Calculated properties

a free-standing (110) film of 4 cation layers cut from tetragonal (P42/nmc) Hf0.5Zr0.5O2, indexed on a 3.6 × 3.6 × 5.2 Å cell, Hf and Zr in alternate planes, with 2 H2O taken up on each face per 26 Å² cell
functional: r2SCAN+rVV10
remark: this method missed its lab check
γ_surf (mean of both faces, relative to the crystal and free H2O at 0 K): -0.24 J m⁻²

wurtzite GaN (P63mc), Li on Ga's site next to interstitial Li, charge -1, Cs symmetry, local vibrational mode: the 7th highest of 9 found about its light atoms, mostly of atoms other than the defect's Li and Li, in a phonon gap
functional: r²SCAN
remark: further local modes may be missing
fraction of the mode's kinetic energy on one N atom 1.90 Å from the defect Li atom: 0.44
fraction of the mode's kinetic energy on one N atom 2.06 Å from the defect Li atom: 0.08
fraction of the mode's kinetic energy on one N atom 2.07 Å from the defect Li atom: 0.08
fractional contribution to the mode's kinetic energy from the defect lithium atom whose nearest nitrogen neighbour is further away: 0.07
fraction of the mode's kinetic energy on a Ga atom 2.54 Å from the defect's Li atom: 0.06
fraction of the mode's kinetic energy on a Ga atom 2.55 Å from the defect's Li atom: 0.06

Ti(CH₃CH(CH₂)CH₃)Cl₃(ads) on Al₃Ti(110) (Al termination)
functional: rev-vdW-DF2
total net Bader charge summed over the adsorbate atoms: -1.78 e
ΔΦ upon adsorption (1 adsorbate per 1.4 nm²): 0.04 eV
highest adsorbate normal-mode frequency (harmonic approximation): 2999 cm-1

gaseous GeCl2I⁻, singlet, anion of: dichloroiodogermyl radical
functional: ωB97X-D3(BJ)
harmonic vibrational wavenumber (mode 1 of 6, in increasing order): 93 cm-1
harmonic vibrational wavenumber (mode 2 of 6, in increasing order): 101 cm-1
harmonic vibrational wavenumber (mode 3 of 6, in increasing order): 146 cm-1
harmonic vibrational wavenumber (mode 4 of 6, in increasing order): 206 cm-1
harmonic vibrational wavenumber (mode 5 of 6, in increasing order): 312 cm-1
harmonic vibrational wavenumber (mode 6 of 6, in increasing order): 339 cm-1